Lu2Au [Pnma] by DFT (r2SCAN) → average Bader charge of Lu 1.42 e, average Bader charge of Au -2.85 e
NbBr5 [P-1] by r²SCAN+rVV10 → average Bader charge of Nb 2.13 e, average Bader charge of Br -0.43 e